Calculated properties

Q: What does HISS give for LiCu2AgO4 (space group Pmm2) (remark: doubtful: it includes the strain energy of another functional's geometry)?
A: The energy of mixing from Cu3AgO4 and Li3AgO4 in the Pmmm structure is -59.42 meV/atom.

Q: What does SevenNet-l3i5 (machine-learned potential) give for Li2CuAgO4 (space group Pmm2) (remark: doubtful: the cell and its end members may not have kept one structure)?
A: The energy of mixing from Cu3AgO4 and Li3AgO4 in the Pmmm structure is -52.30 meV/atom.